Calculated properties

## AgCuSn2 (P-3m1)
SevenNet-0 (machine-learned potential) results
cell volume per atom: 21.5 Å³/atom